First-principles data

| formula | case | functional | magnetic moment within the departing fragment's atomic spheres (at 120.42 fs) [μB] | magnetic moment within the departing fragment's atomic spheres (at 151.15 fs) [μB] | magnetic moment within the departing fragment's atomic spheres (at 185.5 fs) [μB] | magnetic moment within the departing fragment's atomic spheres (at 226.62 fs) [μB] | magnetic moment within the departing fragment's atomic spheres (at 271.46 fs) [μB] |
|---|---|---|---|---|---|---|---|
| m-HfO$_2$(001), bare and reconstructed, then with O replaced by 2 F at 0.9 per nm² | recoil ejection of HfF from the surface, kick along the outward normal to the group HfF as a whole with ligands that it shared with its neighbours, which has 5 Hf-O and 1 F-Hf bonds to the surface and whose Hf lies 1.20 Å below the highest atom, 1.06 nm² cell at 0 K, one trajectory after a recoil of 18.98 eV, the departing fragment being the kicked atoms with any ligands that hung on them, less any that have broken away | r2SCAN molecular dynamics | 0.00 | 0.00 | 0.00 | 0.01 | 0.02 |